First-principles data

rev-vdW-DF2 predicts that an ordered monolayer of the amine C4H11N (R-NH2 → RNH2*, R = butyl) on pristine (100) face of MgO (packing density 3.25 molecules/nm², 2 per supercell) (remark: not checked against measurements) has a reaction energy per molecule (from the uncoated surface and the gas, negative if favourable) of -0.92 eV and a reaction energy per area (from the uncoated surface and the gas, negative if favourable) of -3.0 eV/nm².
rev-vdW-DF2 predicts that an ordered monolayer of the amine C8H19N (R-NH2 → RNH2*, R = octyl) on bare α-Al2O3(1-102) (4.11 molecules per nm², 1 per cell) (remark: not checked against measurements) has a reaction energy per molecule (from the uncoated surface and the gas, negative if favourable) of -2.34 eV and a reaction energy per area (from the uncoated surface and the gas, negative if favourable) of -9.6 eV/nm².
optB88-vdW on rev-vdW-DF2 geometries gives an ordered monolayer of the phosphonic acid C4H11O3P (R-PO(OH)2 → RPO3H* + ½ H2, R = butyl) on bare Rh(111) surface (packing density 4.6 molecules/nm², 2 per supercell) (remark: not checked against measurements) a reaction energy per molecule (from the uncoated surface and the gas, negative if favourable) of -1.99 eV.
r²SCAN+rVV10 on rev-vdW-DF2 geometries predicts that an ordered monolayer of the phosphonic acid C11H25O4P (R-PO(OH)2 → RPO3H* + ½ H2, R = 11-hydroxyundecyl) on bare Ni(111) surface (packing density 3.21 molecules/nm², 1 per supercell) (remark: not checked against measurements) has a reaction energy per molecule (from the uncoated surface and the gas, negative if favourable) of -2.77 eV and a work function of the uncoated surface of 5.02 eV.
rev-vdW-DF2 predicts that an ordered monolayer of the phosphonic acid C12H11O3P (R-PO(OH)2 → RPO3H* + ½ H2, R = biphenyl-4-yl) on pristine (110) face of RuAl (packing density 3.19 molecules/nm², 2 per supercell) (remark: not checked against measurements; r2SCAN+rVV10's magnetism here may be an artefact) has a reaction energy per molecule (from the uncoated surface and the gas, negative if favourable) of -2.57 eV, a reaction energy per area (from the uncoated surface and the gas, negative if favourable) of -8.2 eV/nm² and a work function of the uncoated surface of 4.95 eV.
rev-vdW-DF2 predicts that an ordered monolayer of the phosphonic acid C18H39O3P (R-PO(OH)2 → RPO3* + H2, R = octadecyl) on bare Pt(111) (4.28 molecules per nm², 2 per cell) (remark: not checked against measurements) has a reaction energy per molecule (from the uncoated surface and the gas, negative if favourable) of -1.32 eV, a reaction energy per area (from the uncoated surface and the gas, negative if favourable) of -5.6 eV/nm² and a work function of the uncoated surface of 5.98 eV.
r²SCAN+rVV10 on rev-vdW-DF2 geometries gives an ordered monolayer of the thiol C11H22S (R-SH → RS* + H*, R = undec-10-enyl, H* on a surface anion) on bare (001) surface of the monoclinic polymorph of HfO2 (packing density 3.79 molecules/nm², 1 per supercell) (remark: not checked against measurements; the surface may rebuild to a lower form) a reaction energy per molecule (from the uncoated surface and the gas, negative if favourable) of -2.59 eV.
r²SCAN+rVV10 on rev-vdW-DF2 geometries gives an ordered monolayer of the alkyne C8H6 (R-C≡CH → RCC* + ½ H2, R = phenyl) on bare Cu(100) surface (packing density 4.51 molecules/nm², 2 per supercell) (remark: not checked against measurements) a reaction energy per molecule (from the uncoated surface and the gas, negative if favourable) of -1.78 eV and a work function of the uncoated surface of 4.65 eV.